Q: What does DFT-LDA give for cubic SrVO3 (space group Pm-3m)?
A: The electronic density of states near the Fermi level (within about 0.2 eV) is 0.320 states/eV per atom and the spin polarization near the Fermi level is 6.24 %.